DFT results

Within PET-OMat-S+D3(BJ) (machine-learned potential), Bi2OTe2 in P4/nmm is found to have an atomic volume of 27.8 Å³/atom.